Calculated properties

BiMgF7 (Imma)
functional: r2SCAN
magnetic moment: 0.00 Bohr magnetons per atom